Computed values

mBEEF predicts that Cd1 Mg3 Se1 Te3 (No. 38) has a mean electron effective mass of 0.20 m_e.

DFT (LDA) predicts that AgH4MoNO4 (I-4) has a mean electron effective mass of 0.89 m_e.

LMBJ predicts that Ag1 Pd2 S3 (No. 164) (remark: doubtful) has a mean electron effective mass of 0.31 m_e.

hybrid DFT (HSE06) gives MgCd2SSe2 (Immm) (remark: doubtful) a mean electron effective mass of 0.23 m_e.

DFT-PBEsol predicts that As1 Li1 Zn1 (No. 129) has a mean electron effective mass of 0.42 m_e.

DFT-PBEsol gives H2 La2 Se1 Te1 (No. 187) a mean electron effective mass of 0.29 m_e.

DFT (r2SCAN) predicts that Br4 In1 Na1 Tl2 (No. 10) (remark: doubtful) has a mean electron effective mass of 0.33 m_e.

DFT-PBEsol predicts that Ir1 P1 Te1 (No. 31) (remark: doubtful: the gap is so narrow that the bands may be inverted) has a mean electron effective mass of 0.47 m_e.

DFT (r2SCAN) gives Cd4 Pb1 S3 Se2 (No. 12) a mean electron effective mass of 0.27 m_e.

DFT-PBEsol gives Be1 Ge2 N4 Zn1 (No. 82) a mean electron effective mass of 0.25 m_e.

rVV10 gives F6 N1 O2 Ru1 (No. 65) (remark: doubtful) a mean electron effective mass of 5.65 m_e.

r²SCAN+SOC gives ordered W0.25Mo0.75Te2 (No. 44) (remark: doubtful) a mean electron effective mass of 0.51 m_e.